The band of the Si-O stretch of OH bonded to Si (the higher in wavenumber of 2 such; one mode per cell) at the reacting site before the step Zn-O-H* + Hf(NMe2)4 → Zn-O-Hf(NMe2)3* + HNMe2 (earlier: ZnMe2 binds at O-H and loses Me as CH4, then H2O replaces the grafted group's Me with OH, releasing CH4) on SiO$_2$(101) (α-cristobalite, 4.9 single silanols/nm²) (computational cell 1.6 nm² in area) was studied in DFT (PBEsol) (remark: such values missed their lab check in r2SCAN+rVV10), where its harmonic normal-mode frequency equals 971 cm^-1.